optB86b-vdW predicts that a bilayer of GaSe-type Ga2SeTe (Te-Ga-Ga-Se from the bottom) on ZrSe2 in AbC AbbA stacking (anion positions in capital letters, lowest plane first, strained to remove the lattice mismatch) (remark: not checked against measurements; rough, as the gap is nearly or fully closed) has a Δφ (electrostatic potential in vacuum, above minus below) of 21.3 mV, an interlayer shear frequency ωS in the rigid-layer model of 15.5 cm-1 and a rigid-layer compressional mode frequency of 28.2 cm-1.

HSE06-D3(BJ) on r²SCAN+rVV10 geometries gives a bilayer of GaSe-type GaInS2 (S-Ga-In-S from the bottom) on HfSe2 in AbC CbbC stacking (anion positions in capital letters, lowest plane first, strained to remove the lattice mismatch) (remark: not checked against measurements) a Δφ (electrostatic potential in vacuum, above minus below) of -311.1 mV.

rev-vdW-DF2 predicts that a bilayer of GaSe-type In2SSe (S-In-In-Se from the bottom) in AbbA CaaC stacking (stacking listed bottom to top, anions in uppercase) (remark: not checked against measurements) has a Δφ (electrostatic potential in vacuum, above minus below) of 387.6 mV, an interlayer shear frequency ωS in the rigid-layer model of 13.6 cm-1 and a rigid-layer compressional mode frequency of 24.6 cm-1.

rev-vdW-DF2 gives a bilayer of GaSe-type Ga2SeTe (Se-Ga-Ga-Te from the bottom) on SnSe2 in AbC CaaC stacking (anion positions in capital letters, lowest plane first, strained to remove the lattice mismatch) (remark: not checked against measurements; rough, as the gap is nearly or fully closed) a Δφ (electrostatic potential in vacuum, above minus below) of 505.7 mV.